Computed values

polar Pca2₁ phase of ZrO₂ with 6.25 cat.% Ce, (111) film, ε_xx = ε_yy = -2%, single SQS cell (Zr₃₀Ce₂O₆₄); DFT-r2SCAN (remark: not checked against measurements); mean static permittivity (at fixed strain): 26.2; static permittivity normal to the film (at fixed strain): 27.6; mean optical permittivity: 5.17; static permittivity along the long axis a (at fixed strain): 21.9; static permittivity along b (at fixed strain): 27.2; static permittivity along the polar axis c (at fixed strain): 29.5
Ga-doped monoclinic ZrO₂ (P21/c) with Ga on 12.5% of cation sites and charge-compensating vacancies on 3.12% of O sites, on a (001) polar-phase template at +2% epitaxial strain, in its own energetically favored orientation, one Zr₂₈Ga₄O₆₂ quasirandom configuration; r²SCAN+rVV10 (remark: not checked against measurements); mean static permittivity (at fixed strain): 20.4; static permittivity normal to the film (at fixed strain, with its long axis in the film's plane and its twofold axis in the film's plane): 22.6; mean optical permittivity: 4.76; lowest principal static permittivity (at fixed strain): 16.8; middle principal static permittivity (at fixed strain): 21.7; highest principal static permittivity (at fixed strain): 22.8
Sr₂TiO₄ in the Ruddlesden-Popper structure, (001) film at +3% biaxial strain, space group Fmm2, the ideal Ruddlesden-Popper cell's axes a ≤ b, single domain at 0 K and fixed strain; r²SCAN+rVV10 with PBEsol's Born charges and ε∞ (remark: this method missed its lab check; functionals give different space groups; the cell is polar, so this may be a frozen ferroelectric's response); mean static permittivity: 81.7; static permittivity normal to the film: 16.2; static permittivity along a: 114; static permittivity along b: 114; static permittivity along c: 16.2
tetragonal (P42/nmc) Hf0.5Zr0.5O2 with uncompensated vacancies on 1.56% of the O sites, clamped to the polar phase's (001) plane at -2% biaxial strain, in its own lowest orientation, one quasi-random Hf16Zr16O63 cell; DFT-r2SCAN (remark: the same calculation in r2SCAN+rVV10 missed its lab check; functionals disagree widely); mean static permittivity (at fixed strain): 74.6; static permittivity normal to the film (at fixed strain, with its fourfold axis along the film's normal): 17.5; lowest principal static permittivity (at fixed strain): 17.5; middle principal static permittivity (at fixed strain): 85.1; highest principal static permittivity (at fixed strain): 121.3
polar Pca2₁ ZrO₂ containing Mn on 6.25% of cation sites together with compensating O-site vacancies on 3.12% of O sites, fully relaxed Zr₃₀Mn₂O₆₂ supercell, one special quasi-random structure; DFT-HSE06; mean static permittivity (at fixed strain): 24.4; static permittivity along the long axis a (at fixed strain): 20.7; static permittivity along b (at fixed strain): 25.4; static permittivity along the polar axis c (at fixed strain): 27.2
Al-doped monoclinic Hf₀.₅Zr₀.₅O₂ (P21/c) with Al on 6.25% of cation sites and charge-compensating vacancies on 1.56% of O sites, fully relaxed Hf₁₅Zr₁₅Al₂O₆₃ supercell, one special quasi-random structure; DFT-HSE06; mean static permittivity (at fixed strain): 17.7; lowest principal static permittivity (at fixed strain): 15.2; middle principal static permittivity (at fixed strain): 18.1; highest principal static permittivity (at fixed strain): 19.8
tetragonal (P42/nmc) Hf0.5Zr0.5O2 with Ge on 6.25% of the cation sites, clamped to the polar phase's (001) plane at +1% biaxial strain, in its own lowest orientation, one quasi-random Hf15Zr15Ge2O64 cell; DFT-PBEsol (remark: the same calculation in r2SCAN+rVV10 missed its lab check; the tetragonal cell is distorted, and is tetragonal only on average); mean static permittivity (at fixed strain): 26.8; static permittivity normal to the film (at fixed strain, with its fourfold axis in the film's plane): 32.3; lowest principal static permittivity (at fixed strain): 18.9; middle principal static permittivity (at fixed strain): 29.1; highest principal static permittivity (at fixed strain): 32.3
tetragonal (P42/nmc) HfO₂:Mg with Mg at a cation-site fraction of 3.12% and compensating V_O at an O-site fraction of 1.56%, on a (111) polar-phase template at 0% epitaxial strain, in its own energetically favored orientation, one Hf₃₁MgO₆₃ quasirandom configuration; r²SCAN+rVV10 (remark: this method missed its lab check; the tetragonal cell is distorted, and is tetragonal only on average); mean static permittivity (at fixed strain): 29.3; static permittivity normal to the film (at fixed strain, with its fourfold axis at about 55° to the film's normal): 31.1; lowest principal static permittivity (at fixed strain): 20.7; middle principal static permittivity (at fixed strain): 30.6; highest principal static permittivity (at fixed strain): 36.6
Al,F-codoped polar orthorhombic Hf₀.₅Zr₀.₅O₂ (Pca2₁) with Al on 3.12% of cation sites and F on 1.56% of anion sites, fully relaxed Zr₁₆Hf₁₅AlO₆₃F supercell, one special quasi-random structure; DFT-HSE06; mean static permittivity (at fixed strain): 22.7; static permittivity along the long axis a (at fixed strain): 19.3; static permittivity along b (at fixed strain): 24.5; static permittivity along the polar axis c (at fixed strain): 24.3
Ti-doped t-Hf₀.₅Zr₀.₅O₂ (P42/nmc, 6.25% Ti on cation sites), on a (001) polar-phase template at -3% epitaxial strain, in its own energetically favored orientation, one Hf₁₅Zr₁₅Ti₂O₆₄ quasirandom configuration; DFT-r2SCAN (remark: the same calculation in r2SCAN+rVV10 missed its lab check; the tetragonal cell is distorted, and is tetragonal only on average); mean static permittivity (at fixed strain): 32.0; static permittivity normal to the film (at fixed strain, with its fourfold axis along the film's normal): 18.3; lowest principal static permittivity (at fixed strain): 18.2; middle principal static permittivity (at fixed strain): 34.6; highest principal static permittivity (at fixed strain): 43.1
P42/nmc ZrO₂ containing 12.5 cation% Mo and compensating cation vacancies on 6.25% of the cation sites, fully relaxed Zr₂₆Mo₄O₆₄ supercell, one special quasi-random structure; DFT (LDA) (remark: the same calculation in r2SCAN+rVV10 missed its lab check; the tetragonal cell is distorted, and is tetragonal only on average); mean static permittivity (at fixed strain): 34.8; lowest principal static permittivity (at fixed strain): 28.3; middle principal static permittivity (at fixed strain): 36.6; highest principal static permittivity (at fixed strain): 39.4
Y-doped anatase TiO₂ with 1 Y on the Ti sublattice and 1 Li at interstitial sites per 8 f.u., lowest-energy configuration found, relaxed at zero stress, space group Cm, ideal anatase axes a ≤ b, single domain, clamped, 0 K; DFT (LDA) (remark: the same calculation in r2SCAN+rVV10 missed its lab check; a very soft mode makes the permittivity uncertain along one axis; functionals give different space groups; the cell is polar, so this may be a frozen ferroelectric's response); mean static permittivity: 83.7; static permittivity along a: 42.6; static permittivity along b: 188; static permittivity along c: 20.8
polar o-Hf₀.₅Zr₀.₅O₂ co-doped on the cation sublattice with Al (6.25%) and W (3.12%), fully relaxed Zr₁₅Hf₁₄Al₂WO₆₄ supercell, one special quasi-random structure; DFT-r2SCAN; mean static permittivity (at fixed strain): 26.2; static permittivity along the long axis a (at fixed strain): 20.1; static permittivity along b (at fixed strain): 29.0; static permittivity along the polar axis c (at fixed strain): 29.7
tetragonal (P42/nmc) ZrO₂:Yb with Yb at a cation-site fraction of 18.8% and compensating V_O at an O-site fraction of 4.69%, fully relaxed Zr₂₆Yb₆O₆₁ supercell, one special quasi-random structure; r²SCAN+rVV10 (remark: this method missed its lab check; nearer to cubic than to tetragonal); mean static permittivity (at fixed strain): 32.3; lowest principal static permittivity (at fixed strain): 29.8; middle principal static permittivity (at fixed strain): 31.8; highest principal static permittivity (at fixed strain): 35.2
monoclinic HfO₂ (space group P21/c) with 12.5% Ce on the cation sublattice, the dopants stacked plane by plane in adjacent cation planes perpendicular to the c axis of the polar phase, Hf₂₈Ce₄O₆₄ supercell, zero stress; r²SCAN+rVV10; mean static permittivity (at fixed strain): 19.2; lowest principal static permittivity (at fixed strain): 16.1; middle principal static permittivity (at fixed strain): 19.9; highest principal static permittivity (at fixed strain): 21.5
rutile TiO2, (111) film at +1% biaxial strain, space group C2/c, the ideal rutile cell's axes a ≤ b, single domain at 0 K and fixed strain; DFT (LDA) (remark: the same calculation in r2SCAN+rVV10 missed its lab check; its symmetry isn't settled; undoped rutile TiO2 comes out much too soft); mean static permittivity: 346; static permittivity normal to the film: 313; static permittivity along a: 244; static permittivity along b: 244; static permittivity along c: 550